{"formula": "CoRuZr₂", "sg": "Fm-3m", "xc": "DFT-r2SCAN", "ε1 at 633 nm": 9.3, "imaginary part of the dielectric function at 633 nm": 18}